Simulation summary

* CH3CHCHC(CH3)O* → CH3CCHC(CH3)O* + H* step on the (001) face of Al/Cu-terminated η2-CuAl, indexed with b < c < a: harmonic transition-state theory on r²SCAN+rVV10//rev-vdW-DF2 (remark: the same calculation in rev-vdW-DF2 missed its lab check on barriers) log10 of the rate constant of the forward reaction in s⁻¹ at 200 °C -1.7, log10 of the rate constant of the forward reaction in s⁻¹ at 300 °C 1.0, log10 of the rate constant of the forward reaction in s⁻¹ at 400 °C 3.0, log10 kb (s⁻¹ per site, unit coverages) at 300 °C 8.5, log10 γ at 300 °C, γ = reaction probability per gas-surface collision 0.0